Calculated properties

- amorphous phase of GeSe, reaction Ge-Se + H2O → Ge-OH + H-Se of one molecule with one Ge-Se bond, at one 2.47 Å bond picked as typical, with the attacked Ge bonded to 2 Se and 2 Ge, and the leaving Se to 3 Ge at angles of 111° and 116° to the bond: r2SCAN on r2SCAN+rVV10 geometries (remark: barely checked against measurements; a learned potential made the glass; probably about 0.2 eV too low, to judge by coupled cluster on molecules) transition-state energy (relative to the free gas and the empty glass) 1.70 eV, activation barrier (from the molecule's lowest state beside the bond) 1.69 eV
- (101) α-cristobalite SiO2 bearing 4.9 NH2 groups per nm², etch step (*O)2SiF2 + HCl(g) → (*O)SiClF2 + *OH (HCl breaking the Si-O back bond; once the site has reacted with 1 HF), lateral cell size: 1.63 nm²: rev-vdW-DF2//r2SCAN+rVV10 (remark: r2SCAN+rVV10 missed its lab check on barriers; the surface is metastable, as it has a lower form) transition-state energy (relative to the separated reactants) 0.91 eV, reverse barrier (from an intermediate) 0.59 eV